HSE predicts that tetragonal Mo3In (P4/mmm) has a lowest Γ-point phonon frequency excluding acoustic modes (imaginary reported as negative) of 121.8 1/cm.